First-principles data

Rb3CdH5 [I4/mcm] by PBEsol => lowest zone-center optical phonon frequency (negative if imaginary) 37.47 1/cm, mean clamped-ion dielectric constant 3.236, directionally averaged long-wavelength refractive index 1.799, linear birefringence (e-ray index minus o-ray index) 0.028
Au2Ag [Immm] by BEEF-vdW => lowest zone-center optical phonon frequency (negative if imaginary) 61.85 1/cm
LiHfIrGe [F-43m] by PBEsol => ε(0) 27
ordered BeZn0.5Cd1.5Te3 [P1] by r2SCAN => vL (polycrystal) 3.697 km/s, transverse wave speed cT in a polycrystalline solid 1.989 km/s, θD from elastic constants 214.3 K
IrRuPt2O8 [Immm] by r2SCAN (remark: doubtful: the cells may be in different spin or electronic states, so their differences needn't come from the stated change) => DOS near EF (about ±0.4 eV) 0.272 states/eV per atom, maximum zone-centre vibrational frequency of the computational cell 770.8 1/cm
ScRhCuAl [F-43m] by PBEsol => θD from elastic constants 371.0 K
ordered Ta0.5Nb0.5As2 [Cm], -1.5% uniaxial strain along [001] by r2SCAN => volume 18 Å^3/atom
Ga7AlAs7P [R3m] by PBEsol => lowest zone-center optical phonon frequency (negative if imaginary) 31.31 1/cm